gaseous BCl2PH2 | ωB97X-D3(BJ) | dipole moment 1.02 D
shorted capacitor of tetragonal (P42/nmc) HfO2 (100) between O-ended IrO2(100) electrodes, 8 cation planes thick, clamped to the polar phase's lattice, pseudocubic indices, fourfold axis in the plane along the polar phase's long axis, rutile IrO2 strained to fit the film, abrupt single-domain model | LDA on r2SCAN+rVV10 geometries (remark: not checked against measurements; the electrode is strained by up to 5.1%; the film didn't stay uniform, so its phase and any polarization are only the starting ones; an electrode reconstructed; the reference film became distorted at an interface) | energy relative to the same capacitor with a polar film -11 meV per formula unit
cyclo[CCCCHCH] on the Al-terminated (110) surface of D0₂₃ ZrAl3 | RPBE//rev-vdW-DF2 (remark: the same calculation in rev-vdW-DF2 missed its lab check) | formation energy (against CH4(g) and H2(g)) 7.97 eV
hexagonal La2O3, point defect C_O, net spin 1 μB at charge -1 and 0 μB at charge -2 | HSE06 hybrid DFT (remark: such values missed their lab check) | emission width at 0 K (electron capture at charge -1) 0.41 eV
aqueous oxidation of the Si-Si bond of Si(OH)3-SiH2BH3⁻ (a cluster model of boron-doped silicon) by HO2⁻, 3 further explicit waters, etchant at 1 mol/L, multistep oxidation | ωB97M-V/SMD//B3LYP-D4 (remark: this method missed its lab check; continuum solvation is poor at so high a charge) | Gibbs energy barrier at 25 °C (largest rise from the reactants or any minimum reached first) 52.5 kJ/mol | log10 of the Eyring rate per bond in s⁻¹ (25 °C, 1 mol/L of etchant) 3.6 | log10 of the second-order Eyring rate constant per bond in L mol⁻¹ s⁻¹ (25 °C, dilute limit) 3.6
single W adatom on the Mo_0.75Ga_0.25 top layer of Mo(110) | transition-state theory on RPBE with r2SCAN+rVV10's prefactor (remark: not checked against measurements; the added element's arrangement is assumed) | rate per path of hopping in the easiest direction (25 °C) 2.8e-14 s⁻¹ | rate per path of hopping in the easiest direction (100 °C) 4.2e-09 s⁻¹ | rate per path of hopping in the easiest direction (250 °C) 0.0033 s⁻¹ | rate per path of hopping in the easiest direction (400 °C) 6.1 s⁻¹
monoclinic ZrO2 (P21/c), Mg on Zr's site next to a vacancy of O, charge +1, spin 1/2, on the O site with 3 Zr at a mean 2.09 Å, about C1 symmetry | DD-PBE0 on HSE06 geometries (remark: this charge is never the stable one) | net spin on all the Mg atoms 0.00 electrons | net spin on all the O atoms 1.03 electrons | net spin on all the Zr atoms -0.02 electrons
V_Si-3H complex near the Si4O5N2/Si(001) interface, 3.4 Å into the Si from interface 1 | HSE06 hybrid DFT (remark: one site in one model) | net spin moment (charge state +1) 0.00 μB
V_O near the SiO2/4H-SiC(11-20) interface, 5.0 Å into the amorphous SiO2 from interface 1, total charge 0, reaction: Si-Si + H2 → Si-H + H-Si | HISS (remark: one path at one site in one model; not checked against measurements) | energy of the initial state relative to the neutral site alone and H2 in the gas 0.14 eV | energy of the transition state relative to the neutral site alone and H2 in the gas 2.10 eV | energy of the final state relative to the neutral site alone and H2 in the gas -1.32 eV
reaction Ir(MeCp)(chd)* + O* → Ir(MeCp)* + cyclo[CH(O)CHCH2CH2CHCH]* on Ir(100), chd: 1,3-cyclohexadiene | r2SCAN+rVV10//rev-vdW-DF2 (remark: this method puts whole depositions too far uphill; an adsorbate's ring lies on the surface, and has nearly left its metal) | reaction energy (each species adsorbed separately) -0.89 eV
H2* → 2 H* on Al-terminated Al3Ta(110) at 6.5 I nm⁻² precoverage, 1.4 nm² cell | r2SCAN+rVV10//rev-vdW-DF2 (remark: the same calculation in rev-vdW-DF2 missed its lab check on clean surfaces' barriers; the surface itself rearranges; the layer rearranges into a lower form than its reference; the layer has a lower arrangement that the search missed; the layer rearranges into a higher form than its reference, and a lower one may exist; the saddle is mainly another motion than the bond's breaking) | reverse activation barrier from the separately adsorbed products 1.30 eV
amorphous In-Ga-Zn oxide (In:Ga:Zn = 1:3:6), Zn atom (bonded to 4 O; to 5 O without the defect; 3.28 Å from the defect) at an O vacancy with one H 2.3 Å away (charge -1; as H on metal; the missing O was bonded to 1 Ga and 3 Zn; the metals nearest to the vacant site are Ga at 1.5 Å, Zn at 1.7 Å, Zn at 1.7 Å, Zn at 2.6 Å and In at 3.4 Å) | r2SCAN meta-GGA (remark: such values missed their lab check; a learned potential made the glass; metals trap two of the electrons, and in HSE06 such forms are almost never as stable as charge +1) | quadrupole coupling C_Q of ⁶⁷Zn 46.2 MHz | field-gradient asymmetry η 0.12
HfN (Fm-3m), Sn migration by the vacancy mechanism, on N's site, paired with a vacancy of N | RPBE on r2SCAN geometries (remark: not checked against measurements) | solute-vacancy binding energy (positive if they attract) 0.30 eV
InGaZnO4 (amorphous, 6.9 surface OH per nm²), Mo atom (in F4Mo; bonded to 4 F, and to 2 O of the surface) of the adsorbed product of the step O-H* + O-MoF5* → (O)2MoF4* + HF (earlier: MoF6 binds at O-H and loses F as HF), coverage 0.86 per nm² | r2SCAN ΔSCF on r2SCAN+rVV10 geometries (remark: its lab check passed, but had no case like this; one small patch, and a learned potential made the glass; the surface is metastable, as it has a lower form; its calibration, in a metal, may not carry over; the product may have lower forms; less sure, as electrons probably drifted into a level that the hole pulls down; functionals disagree widely; less sure for a transition metal in a compound) | core-level Mo 3d5/2 binding energy (from the vacuum level of the adsorbate-free surface, calibrated to one measured line) 238.60 eV
lithium- and zirconium-codoped wurtzite GaN, with 8.33% and 16.7% of cation sites occupied, respectively, stress-free, one quasi-random Ga36Zr8Li4N48 cell, uniform polarization reversal through the layered hexagonal structure | DFT (PBEsol) (remark: the same calculation in r2SCAN+rVV10 missed its lab check; real films switch at far lower fields) | intrinsic coercive field from the path's steepest slope (forward) 20.8 MV/cm | intrinsic coercive field from the path's steepest slope (backward) 22.6 MV/cm
alpha-quartz SiO2, Li_i-C_Si complex, in its lowest form at each charge | DD-r2SCAN (remark: not checked against measurements) | transition level above valence band (0/-1) 7.73 eV | pressure coefficient of the transition level's height above the valence band (0/-1) 143 meV/GPa | pressure coefficient of the transition level's depth below the conduction band (0/-1) -14 meV/GPa
an extra Nb atom in amorphous W2C, relaxed from the largest voids, mean over sites | r2SCAN meta-GGA (remark: a learned potential made the glass) | Bader charge of Nb (at rest) 1.27 e | Bader volume of Nb (at rest) 12.8 Å³ | magnetic moment of Nb (at rest) 0 μB | distance from Nb to its nearest atom (at rest) 2.17 Å
Si(100)-(2×1), with one H on each dimer atom, band of the antisymmetric C-H stretch of CH3 bonded to Si (6 modes per cell) at the reacting site after the step Si-H* + SiMe3Cl → Si-SiMe3* + HCl, 1.2 nm² cell | DFT (PBEsol) (remark: not checked against measurements; the product may have lower forms) | infrared intensity (per cell, field normal to the surface) 7.3 km/mol
the aqueous cleavage of the Si-H bond of SiH(CH3)2-H (a cluster model of hydrogen-rich SiC or SiCO) by HF2⁻, 3 further explicit waters, etchant at 1 mol/L, direct path with no adduct | LC-ωPBE-D3(BJ)/SMD//B3LYP-D4 (remark: this method missed its lab check) | Gibbs energy of the reactant complex relative to the separated reactants (25 °C) 30.3 kJ/mol | Gibbs energy of the transition state relative to the separated reactants (Si-F forms, Si-H breaks and H transfer, 25 °C) 89.0 kJ/mol | Gibbs energy of the product complex relative to the separated reactants (25 °C) -42.1 kJ/mol
HfO2(-111) (monoclinic, hydroxylated, terminal OH 2.3/nm², bridging OH 2.3/nm²), band of the bend of OH bonded to two Hf (the 3rd highest in wavenumber of 3 such; one mode per cell) at the reacting site before the step O-H* + O-HfCl3* → (O)2HfCl2* + HCl (earlier: HfCl4 binds at O-H and loses Cl as HCl), 1.3 nm² cell | r2SCAN+rVV10 (remark: not checked against measurements) | infrared intensity (per cell, field normal to the surface) 73 km/mol
Si0.5Ge0.5(100)-2×1 with one H saturating the dangling bond of each dimer atom, etch step (*Ge)(*Si)(*SiH)GeH + HF(g) → (*Si)(*SiH)GeHF + *GeH (HF breaking the Ge-Ge back bond), at the Ge that starts bonded to H at 1.54, Si at 2.40, Si at 2.46 and Ge at 2.44 Å, whose 2.44 Å bond breaks, 1.22 nm² cell | RPBE//r2SCAN+rVV10 (remark: r2SCAN+rVV10 missed its lab check on barriers; one random arrangement of the alloy) | activation barrier (from the adsorbed state) 1.73 eV | transition-state energy (relative to the separated reactants) 1.75 eV | reverse barrier 0.96 eV
breaking of the Sn-O bond of SnF3-OSi(OH)3 by water in aqueous solution (a model cluster for tin silicate), 3 further explicit waters, in pure water, hydrolysis | r2SCAN-D4/SMD//B3LYP-D4 (remark: this method missed its lab check; the metal has fewer neighbors than in many solids, so may react far more easily than its film; the metal may hold too few waters; ωB97M-V's barriers on metals are below measured ones; forms with a further bridge, which can be much lower, were left out) | Gibbs energy barrier at 25 °C (largest rise from the reactants or any minimum reached first) 62.9 kJ/mol | log10 of the Eyring rate per bond in s⁻¹ (25 °C, in pure water) 1.8
diffusion of the interstitial H along the coincidence interface of tetragonal MoSi2(110) with Ru(0001), matched at 7:19 surface cells, rotated by 4.2°, Ru strained by 1.6% and 1.3% | DFT (PBEsol) (remark: the same calculation in r2SCAN missed its lab check; an idealized interface) | migration barrier (along [-111]) 0.45 eV | migration barrier (in the plane, perpendicular to [-111]) 0.45 eV | migration barrier in the easiest direction minus the bulk's 0.03 eV | migration barrier in the easiest direction minus the bulk's, plus the segregation energy -0.91 eV
gas-phase abstraction Rh(EtCp)(cod) + CH3 → Rh(cyclo[CH2CH2CHCHCH2CHCHCH])(EtCp) + CH4, cod: 1,5-cyclooctadiene | transition-state theory with Eckart tunneling on ωB97M-V//ωB97X-D3(BJ) (remark: not checked against measurements) | log10 of the reaction probability per collision (100 °C, high-pressure limit) -8.4 | log10 of the reaction probability per collision (200 °C, high-pressure limit) -7.7 | log10 of the reaction probability per collision (300 °C, high-pressure limit) -7.1 | log10 of the reaction probability per collision (400 °C, high-pressure limit) -6.7